Calculated properties

* Si₂₈B₆P₄O₇₅ model of BPSG with three B and two P for every 14 Si, reaction Si-O + HBr → Si-Br + H-O of one molecule with one Si-O bond, at one 1.6 Å bond picked for a low product, with the attacked Si bonded to 4 O, and the leaving O to 1 B and 1 Si at an angle of 140° to the bond, at the transition state: r2SCAN+rVV10 (remark: the glass is a bond-switching model) r(Si_attacked–O_leaving) 1.88 Å, Si–Br distance (attacked atom to the molecule's Br) 2.65 Å, r(Br_mol···H_transferred) 2.00 Å, distance between the leaving O and the transferred H 1.01 Å
* reaction Ru(Me-amd)2(CO)2* → Ru(Me-amd)(CO)2* + Me-amd* on Al-terminated RuAl(100) precovered with 13.6 H per nm², 1.61 nm² cell, Me-amd: N,N'-dimethylacetamidinate: RPBE//rev-vdW-DF2 (remark: the barrier may be far too high, as the path may not begin at the reactant's lowest pose; the clean surface was searched harder than the layer; DFT didn't follow the whole path; the clean surface's value is doubtful; it binds differently on the clean surface) coverage-induced shift of the transition-state energy from its clean-surface value, both relative to the gas phase -0.65 eV
* (010) 180° DW in polar Pca21-phase HfO₂, tetragonal displacement pattern conserved, polar layers translated by 1/2 unit cell, (εa, εb) = (+1.5%, 0%) perpendicular to P: HSE06 on r2SCAN+rVV10 geometries (remark: not checked against measurements) computed energy gap (of a single domain, on the supercell's k-mesh) 6.1 eV, computed energy gap (with the walls, on the supercell's k-mesh) 6.1 eV, VBM position relative to the single-domain VBM 0.06 eV, conduction-band edge shift relative to a single domain 0.01 eV
* PtAl (P213), free-standing 1.22 nm thick (100) film, 10 atomic layers, both faces Al/Pt-terminated and cut 0.92 Å above the next Al/Pt layer, with 4.2 O atoms/nm² adsorbed in an ordered layer on the top face: PBEsol on rescaled r2SCAN geometries (remark: this method missed its lab check on elements' work functions) WF (avg. of top and bottom faces) 4.91 eV
* gaseous CF3CH2CHF2, name: 1,1,1,3,3-pentafluoropropane: G0W0@ωB97X-D3(BJ)//ωB97X-D3(BJ) binding energy of the occupied level numbered 1 from the HOMO, degenerate sets counted once 13.4 eV, binding energy of the occupied level numbered 2 from the HOMO, degenerate sets counted once 14.4 eV, binding energy of the occupied level numbered 3 from the HOMO, degenerate sets counted once 15.3 eV, binding energy of the occupied level numbered 4 from the HOMO, degenerate sets counted once 15.6 eV, binding energy of the occupied level numbered 5 from the HOMO, degenerate sets counted once 15.6 eV, binding energy of the occupied level numbered 6 from the HOMO, degenerate sets counted once 16.1 eV
* wurtzite ZnO with Ca on 25% of the cation sites, (0001) film at -2% biaxial strain, one quasi-random Zn36Ca12O48 cell, lowest unconstrained path found for polarization reversal in 48 formula units: DFT-LDA (remark: not checked against measurements) energy barrier to polarisation reversal, ΔEb 50.6 meV per formula unit
* hydroxylated wurtzite ZnO(0001) (5.6 bridging OH/nm²), C atom (in C4H10In; bonded to 3 H and C; one of 2 alike) of the adsorbed product of the step O-H* + InEt3 → O-InEt2* + C2H6, θ = 0.92 nm⁻²: PBEsol ΔSCF on r2SCAN+rVV10 geometries (remark: its lab check passed, but had no case like this; the slab has an unscreened polarization field; the slab's own field lowers the top's lines by roughly 0.2 eV against the substrate's; the product may have lower forms) C 1s BE (vs. E_vac of the adsorbate-free surface, one-point calibration to experiment) 288.11 eV
* cubic CaF₂, H-vacancy pair (Hᵢ–v_Ca), charge -1, C2v symmetry, local vibrational mode: the highest of 4, a bend or wag of H across its bonds to F and F: PBEsol at r2SCAN's lattice ω_harm (72-site cell, 1 k-point) 1373 1/cm
* amorphous In-Ga-Zn-O (In:Ga:Zn = 1:4:1), Ga atom (with a share of the trapped electrons; neighbours O at 1.85, 1.90 and 2.00 Å; nearest metal In at 2.61 Å; 2.61 Å from the defect) at interstitial H (charge -1; as a hydroxyl; nearest metals Ga at 2.3 Å, Ga at 2.4 Å, Ga at 2.6 Å, Ga at 2.7 Å and Ga at 2.8 Å): r2SCAN meta-GGA (remark: a learned potential made the glass; metals trap two of the electrons, and in HSE06 such forms are almost never as stable as charge +1; includes a lasting rearrangement of the glass) gain ΔNs in sphere-integrated s-state occupation, referenced to the same atom in the defect-free system 0.11
* C₂H₅ on (111)-oriented iridium with a preadsorbed MeCp density of 1.9 × 10¹⁴ cm⁻², surface cell area 1.61 nm²: RPBE//rev-vdW-DF2 (remark: the same calculation in rev-vdW-DF2 missed its lab check on clean surfaces; the clean surface's cell may differ in width) adsorption energy penalty vs. the clean surface (positive = weaker binding) 0.19 eV
* amorphous indium-gallium oxide (3:1 In:Ga), O atom (bonded to 3 In and 1 Ga; 3.48 Å from the defect) at an O vacancy (charge 0; the missing O was bonded to 3 In; nearest metals In at 1.6 Å, In at 1.8 Å, In at 2.3 Å, Ga at 3.6 Å and In at 3.8 Å): r2SCAN meta-GGA (remark: such values missed their lab check; a learned potential made the glass) ¹⁷O NMR quadrupolar coupling parameter C_Q 2.78 MHz, asymmetry parameter of the nuclear quadrupole interaction 0.74
* Ge(111) with one H bonded to every outermost Ge atom, etch step (*Ge)3Ge(CH3) + HF(g) → (*Ge)2GeF(CH3) + *GeH (HF breaking the Ge-Ge back bond), 1.25 nm² surface cell: rev-vdW-DF2//r2SCAN+rVV10 (remark: r2SCAN+rVV10 missed its lab check on barriers) reaction barrier with respect to the adsorbed reactant 1.96 eV, transition-state energy relative to the separated reactants 1.81 eV, reverse activation energy 1.22 eV
* MoPt2-type WPt₂, orientation-averaged, single crystal, diffuse surface scattering (p = 0): PBEsol + a Boltzmann size-effect model (remark: not checked against measurements; its bulk resistivity comes from a calculation that missed its lab check) square-wire resistivity at 295 K and 5 nm linewidth 44.5 μΩ·cm, square-wire resistivity at 295 K and 10 nm linewidth 31.7 μΩ·cm, square-wire resistivity at 295 K and 20 nm linewidth 25.2 μΩ·cm, square-wire resistivity at 295 K and 50 nm linewidth 21.5 μΩ·cm
* reaction SiOCH(CH3)2* → CH3CH(CH3)O* + Si* on Si/Ti-terminated C54-TiSi2(131) (axes a < b < c): harmonic transition-state theory on RPBE//rev-vdW-DF2 log10(k1/s⁻¹), forward step, T = 200 °C 12.2, log10(k1/s⁻¹), forward step, T = 300 °C 12.4, log10(k1/s⁻¹), forward step, T = 400 °C 12.5, 300 °C reverse rate constant per site at unit coverages, log10(k/s⁻¹) 6.6
* amorphous In-Ga-Zn-O (In:Ga:Zn = 4:1:1), In atom (bonded to 5 O; 3.15 Å from the defect) at an O vacancy holding one H (charge +1; as H on metal; the missing O was bonded to 3 In; nearest metals In at 2.1 Å, In at 2.3 Å, In at 2.5 Å, In at 3.1 Å and In at 3.2 Å): r2SCAN meta-GGA (remark: not checked against measurements; a learned potential made the glass; without the cell's charged background, about 0.2 eV higher per unit of positive charge; with the core hole its sign may differ) initial-state ΔBE(In 1s) vs. the In mean in the defect-free film 0.00 eV, initial-state chemical shift of the In 1s XPS binding energy from the same atom's defect-free value 0.19 eV
* 2H-WSe2 (P63/mmc), P on Se's site, 2H polytype, at the measured lattice, charge -1, C3v symmetry, atom: the defect's P, with 3 W as neighbours: r2SCAN meta-GGA largest wavenumber from the one-atom partial Hessian (rest of the lattice frozen) 367 1/cm, second-highest vibrational wavenumber from the single-atom partial Hessian (all other atoms frozen) 328 1/cm, lowest vibrational wavenumber from the single-atom partial Hessian (all other atoms frozen) 324 1/cm